DFT results

HSE06 on r²SCAN geometries run on amorphous Ga-Zn-O with Ga:Zn = 5:1, Ga atom (bonded to 4 O at 1.80 to 1.94 Å), sample 7, generated by quenching, no defect introduced (remark: such values missed their lab check; a learned potential made the glass) finished: C_Q(⁷¹Ga) = 25.7 MHz
LAK on r²SCAN geometries run on amorphous In-Ga oxide (In:Ga = 1:5), Ga atom (bonded to 4 O; 3.71 Å from the defect) at an O vacancy (charge +2; the missing O was bonded to 1 In and 2 Ga; nearest metals Ga at 1.9 Å, In at 2.2 Å, Ga at 2.3 Å, Ga at 3.2 Å and Ga at 3.3 Å) (remark: such values missed their lab check; a learned potential made the glass) finished: C_Q(⁷¹Ga) = -22.3 MHz